SmNi3Ge3 (I4/mmm, no. 139), neutral germanium vacancy (V(Ge)) (4-fold site), 28-atom cell by PBEsol → DOS near EF (about ±0.4 eV) 1.626 states/eV per atom, spin polarization ratio near the Fermi energy 63.72 %, total spin magnetic moment of the cell 22.73 μB, largest atomic spin magnetic moment 5.338 μB
Ti5Ru4Al (P4/mmm, no. 123), neutral titanium antisite on the aluminum site (Ti(Al)), 40-atom cell by SG4 → DOS near EF (about ±0.4 eV) 0.475 states/eV per atom
Ti4CoPt3Si4 (Pm) by r²SCAN+SOC → DOS near EF (about ±0.4 eV) 0.535 states/eV per atom
CrCuAl2 (P4/mmm, no. 123) by LDA → DOS near EF (about ±0.4 eV) 0.608 states/eV per atom, spin polarization ratio near the Fermi energy 8.20 %, largest atomic spin magnetic moment 1.087 μB
Ni3In7 (Im-3m), Pb substituting for In (4-fold site), 1 in 28 by vdW-DF2 → DOS near EF (about ±0.4 eV) 0.291 states/eV per atom
Nb3Ru5B2 (P4/mbm, no. 127), neutral niobium vacancy (V(Nb)) (8-fold site), 40-atom cell by PBEsol → DOS near EF (about ±0.4 eV) 0.461 states/eV per atom
CaIrO3 (P6322) by r²SCAN+rVV10 → DOS near EF (about ±0.4 eV) 0.450 states/eV per atom
TiTa5NiPt (Pmm2, no. 25) by r2SCAN → DOS near EF (about ±0.4 eV) 0.712 states/eV per atom, isotropic shear modulus μ (Hill approximation) 109.5 GPa, Young's modulus (Voigt–Reuss–Hill average) 281.2 GPa, excess enthalpy over a mechanical mixture of P-4m2 TiTa5Pt2 and P-4m2 TiTa5Ni2 2.979 meV/atom, isotropic Poisson ratio (VRH) 0.284, aggregate compressional wave velocity VP 4.894 km/s